First-principles data

When the (001) surface of Cs2O [Pnnm] (4.2 Å film) is calculated with HSEsol, the valence band maximum below the vacuum level is 2.0 eV.
When FeNiC2O6 [R-3] is calculated with r²SCAN, the magnetic moment is 0.6 μ_B/atom.
When SbNi2AlO6 [R3, No. 146] is calculated with GGA-PBE, the highest spin magnetic moment among all atomic sites is 1.474 Bohr magnetons.
We ran r²SCAN on a neutral vacant gallium site (Va_Ga) in Ga2Li3 [R-3m, No. 166] (35-atom host supercell) and found that its average DOS within approximately ±0.4 eV of the Fermi level is 0.231 states/eV per atom.